| Crystal | Case | Theory | Remark | Activation energy for permeation, from the gas phase to the top of the easiest path through the glass [eV] | Migration barrier from the lowest-energy site to the highest saddle point on the most favorable path through the glass [eV] |
|---|---|---|---|---|---|
| SiO2 glass | one N2 molecule, at the bottleneck of one simulation cell, within a ring of 9 Si and 9 O, centered 2.23 Å from the nearest atom of the unperturbed glass, shortest contact N···O 2.60 Å | PBE0-D3(BJ) on r2SCAN+rVV10 geometries | not checked against measurements; a learned potential made the glass | 0.91 | 1.23 |